DFT results

Pca21-phase HfO₂ with strontium on 3.12% of its cation sites, 1.56% of its O sites vacant to compensate and a further 3.12% vacant without compensation, fully relaxed (zero stress), one Hf₃₁SrO₆₁ SQS realization, single ferroelectric domain, Voigt axes 1 ∥ long lattice vector and 3 ∥ P counted from fluorite by DFT-LDA (remark: not checked against measurements) -> piezoelectric constant d33 -3.6 pm/V, piezoelectric constant d31 -0.5 pm/V, piezoelectric constant d32 -2.1 pm/V, piezoelectric constant d15 -1.2 pm/V, piezoelectric constant d24 7.0 pm/V, piezoelectric constant d33,f of a clamped film (along c) -4.52 pm/V